{"compound": "dissociative electron attachment to gas-phase IrF2Cl2 yielding F⁻ and IrFCl2", "method": "B2GP-PLYP-D3(BJ)//ωB97X-D3(BJ)", "remark": "not checked against measurements", "thermodynamic threshold (T = 0 K) [eV]": -0.04}
{"compound": "the gas-phase dissociative ionization e⁻ + PtH2 → PtH⁺ + H + 2 e⁻", "method": "r²SCAN-D4//ωB97X-D3(BJ)", "remark": "not checked against measurements", "thermodynamic threshold (T = 0 K) [eV]": 12.66}
{"compound": "the gas-phase ion-pair formation e⁻ + TiF3(NH3) → TiF2(NH3)⁺ + F⁻ + e⁻", "method": "r²SCAN-D4//ωB97X-D3(BJ)", "remark": "not checked against measurements", "thermodynamic threshold (T = 0 K) [eV]": 9.23}
{"compound": "gas-phase ion-pair dissociation e⁻ + PO2Cl → POCl⁺ + O⁻ + e⁻", "method": "CCSD(T)//ωB97X-D3(BJ)", "remark": "not checked against measurements", "thermodynamic threshold (T = 0 K) [eV]": 14.48}